Simulation summary

compound	case	method	remark	result
amorphous SiO2 with 4.1 OH per nm²	reaction O-H* + AlMe3 → O-AlMe2* + CH4 (AlMe3 = trimethylaluminium) at a full inhibitor layer of acetic acid (bound by AcOH + OH* → C2H3O2* + H2O; 3.4 per nm²), 1.45 nm² cell	ωB97M-V//r2SCAN+rVV10	not checked against measurements; one patch of a glass that a learned potential made; the slab has a lower form	ΔE‡ relative to the separated reactants -0.05 eV; ΔE‡ (from the adsorbed state) 1.18 eV; transition-state destabilization by the inhibitor (positive if raised), inhibited minus uninhibited surface at their respective best sites 0.67 eV; adsorbed-product state energy with respect to the isolated reactants -2.67 eV; ΔE_rxn (separated reactants → separated products) -2.48 eV
Si₄₄N₆₂H₂₆ model of a-SiN:H with 20% hydrogen content	reaction Si-N + CH3OH → Si-OCH3 + H-N of one molecule with one Si-N bond, for a single typical 1.76 Å bond, target Si 4-fold coordinated by N, leaving N attached to 1 H and 2 Si at 103° and 121° to the bond	rev-vdW-DF2 on r2SCAN+rVV10 geometries	barely checked against measurements; the glass is a bond-switching model; probably about 0.2 eV too low, to judge by coupled cluster on molecules; the attacked bond doesn't fully break	reaction barrier measured from the free molecule and the empty glass 2.60 eV